Simulation summary

According to r2SCAN, cubic TiMoSi in F-43m has a D_calc of 5.399 g/cm3, a mean nearest-neighbour distance of 2.580 angstrom, an a of 5.958 angstrom and a mean distance d_avg of the 4 nearest atoms from the Si site of 2.580 angstrom.

Experiment gives AlSb (F-43m) a density of 4.3 g/cm³. At the PBEsol level, wurtzite aluminum antimonide in P63mc shows a D_calc of 4.242 g/cm3, a mean nearest-neighbour distance of 2.662 angstrom, an a of 4.338 angstrom, a c of 7.145 angstrom and a mean distance d_avg of the 4 nearest atoms from the Sb site of 2.664 angstrom.

At the PBEsol level, tetragonal RuNbO4 in I-4m2 shows a D_calc of 6.080 g/cm3, a mean nearest-neighbour distance of 1.991 angstrom, an a of 3.967 angstrom, a c of 8.956 angstrom and a mean distance d_avg of the 6 nearest atoms from the Ru site of 2.029 angstrom.

At the PBE level, Ba2NbPbO6 in P4/mmm shows a D_calc of 6.971 g/cm3, a mean nearest-neighbour distance of 2.255 angstrom, an a of 4.278 angstrom, a c of 8.731 angstrom and a mean distance d_avg of the 6 nearest atoms from the Nb site of 2.069 angstrom.

According to PBEsol, tetragonal ScYAl2O6 in P4/mmm has a D_calc of 4.868 g/cm3, a mean nearest-neighbour distance of 1.966 angstrom, an a of 3.645 angstrom, a c of 7.287 angstrom and a mean distance d_avg of the 12 nearest atoms from the Sc site of 2.563 angstrom.

In experiments on Nb2O5 (phase not stated), the density is 4.55 g/cm³. At the PBEsol level, orthorhombic niobium(V) oxide (Nb2O5) in Pmmn shows a D_calc of 4.547 g/cm3, a mean nearest-neighbour distance of 1.862 angstrom, an a of 3.817 angstrom, a b-axis lattice constant of 12.90 angstrom, a c of 3.943 angstrom and a shortest interatomic distance involving Nb of 1.791 angstrom.

According to PBE+D3(BJ), tetragonal CuSn2ZnO4 in P4mm has a D_calc of 5.613 g/cm3, a mean nearest-neighbour distance of 2.055 angstrom, an a of 3.877 angstrom, a c of 8.469 angstrom and a mean distance d_avg of the 4 nearest atoms from the Cu site of 1.970 angstrom.

According to PBEsol, Cu2CoGa in Fm-3m has a D_calc of 9.139 g/cm3, a mean nearest-neighbour distance of 2.471 angstrom, an a of 5.707 angstrom and a mean distance d_avg of the 8 nearest atoms from the Cu site of 2.471 angstrom.

According to r2SCAN, PbBi2RuO6 in Pmm2 has a D_calc of 8.306 g/cm3, a mean nearest-neighbour distance of 2.064 angstrom, an a of 3.980 angstrom, a b-axis lattice constant of 7.343 angstrom, a c of 5.625 angstrom and an average first-shell bond length around the Ru site of 1.793 angstrom.

At the r2SCAN level, tetragonal ZrSiGe2 in P-4m2 shows a D_calc of 4.384 g/cm3, a mean nearest-neighbour distance of 2.485 angstrom, an a of 4.002 angstrom, a c of 6.256 angstrom and a mean distance d_avg of the 4 nearest atoms from the Zr site of 2.664 angstrom.

At the LDA level, cubic Zn6WO8 in Fm-3m shows a D_calc of 7.473 g/cm3, a mean nearest-neighbour distance of 2.065 angstrom, an a of 8.553 angstrom and a mean distance d_avg of the 6 nearest atoms from the W site of 1.981 angstrom.

At the PBEsol level, monoclinic MgReS4 in P2/m shows a D_calc of 5.399 g/cm3, a mean nearest-neighbour distance of 2.321 angstrom, an a of 4.841 angstrom, a b-axis lattice constant of 3.650 angstrom, a c of 5.897 angstrom and an interaxial angle β in the conventional cell of 90.83 deg.

At the r2SCAN level, monoclinic Cd5S4Se in Cm shows a D_calc of 4.892 g/cm3, a mean nearest-neighbour distance of 2.557 angstrom, an a of 13.92 angstrom, a b-axis lattice constant of 4.197 angstrom, a c of 10.28 angstrom and an interaxial angle β in the conventional cell of 119.6 deg.

At the PBE level, tetragonal CoPtCuNi in P4mm shows a D_calc of 12.51 g/cm3, a mean nearest-neighbour distance of 2.545 angstrom, an a of 2.657 angstrom, a c of 7.072 angstrom and a mean distance d_avg of the 12 nearest atoms from the Cu site of 2.569 angstrom.

At the PBEsol level, tetragonal Cu2CoMnO4 in I-4m2 shows a D_calc of 6.761 g/cm3, a mean nearest-neighbour distance of 1.978 angstrom, an a of 4.058 angstrom, a c of 9.096 angstrom and a mean distance d_avg of the 6 nearest atoms from the Cu site of 2.235 angstrom.

According to LDA, KAg2BN2 in I4/mmm has a D_calc of 5.815 g/cm3, a mean nearest-neighbour distance of 1.933 angstrom, an a of 4.033 angstrom, a c of 10.31 angstrom and a mean distance d_avg of the 4 nearest atoms from the Ag site of 2.368 angstrom.

According to PBEsol, tetragonal Ta5Co11 in P4mm has a D_calc of 13.26 g/cm3, a mean nearest-neighbour distance of 2.537 angstrom, an a of 3.699 angstrom, a c of 14.22 angstrom and a mean distance d_avg of the 12 nearest atoms from the Ta site of 2.595 angstrom.

According to PBE, Ga2AsSb in P-4m2 has a D_calc of 6.414 g/cm3, a mean nearest-neighbour distance of 2.757 angstrom, an a of 5.350 angstrom, a c of 3.041 angstrom and a mean distance d_avg of the 6 nearest atoms from the Ga site of 2.875 angstrom.

At the PBEsol level, monoclinic TlCu7O4 in C2/m shows a D_calc of 6.988 g/cm3, a mean nearest-neighbour distance of 1.887 angstrom, an a of 6.175 angstrom, a b-axis lattice constant of 5.953 angstrom, a c of 9.432 angstrom and an interaxial angle β in the conventional cell of 102.1 deg.

According to PBEsol, AgAl in P63/mmc has a D_calc of 6.891 g/cm3, a mean nearest-neighbour distance of 2.770 angstrom, an a of 2.923 angstrom, a c of 8.786 angstrom and a mean distance d_avg of the 12 nearest atoms from the Ag site of 2.846 angstrom.

According to PBEsol, Au2Pb in Fd-3m (-1% biaxial strain in the (001) plane) has a D_calc of 16.01 g/cm3, a mean nearest-neighbour distance of 2.945 angstrom, a distance from gold to the closest atom in its first coordination shell of 2.783 angstrom, a maximum first-shell Au–neighbour separation r_max of 2.815 angstrom and an out-of-plane strain ε⊥ for the (001) orientation of 1.242 %.

At the PBEsol level, CdZnSe2 in P3m1 shows a D_calc of 5.519 g/cm3, a mean nearest-neighbour distance of 2.509 angstrom, an a of 4.128 angstrom, a c of 13.69 angstrom and a mean distance d_avg of the 4 nearest atoms from the Se site of 2.544 angstrom.

According to PBEsol, rhombohedral Hg6PAs3 in R-3m has a D_calc of 9.393 g/cm3, a mean nearest-neighbour distance of 2.690 angstrom, an a of 8.732 angstrom, a c of 11.72 angstrom and a mean distance d_avg of the 4 nearest atoms from the Hg site of 2.768 angstrom.

At the PBE level, orthorhombic HfTiSi2O8 in Immm shows a D_calc of 5.741 g/cm3, a mean nearest-neighbour distance of 1.853 angstrom, an a of 5.772 angstrom, a b-axis lattice constant of 6.337 angstrom, a c of 6.492 angstrom and a mean distance d_avg of the 6 nearest atoms from the Si site of 1.838 angstrom.